DFT results

Within PBEsol ΔSCF on r²SCAN+rVV10 geometries, a surface Hf atom (bonded to 6 O, and to O of the adsorbate; 1.3 Å below the adsorbate-free surface's top heavy atom) beside intact adsorbed H2O2 on bare, unpassivated ($\bar{1}$11) surface of the monoclinic polymorph of HfO$_{2}$ (coverage 0.76 × 10¹⁴ cm⁻²) (remark: its lab check passed, but had no case like this; at best metastable, as a reacted form is lower; less sure for a transition metal in a compound) is found to have a hafnium 4f7/2 core-electron binding energy shift (ΔCEBE) from the same level in the substrate of 0.00 eV.